Within DFT (PBE), an Ag atom occupying a Cu lattice site in chalcopyrite CuGaSe2 (1 in every 8 substituted) is found to have a theoretical gap between the highest occupied and lowest unoccupied levels of 0.070 eV.

A Si atom occupying a Ga lattice site in ordered Al0.6Ga0.4N (R-3m) (Si doping level: 25%) was studied in DFT (PBEsol), where its theoretical gap between the highest occupied and lowest unoccupied levels equals 0.000 eV.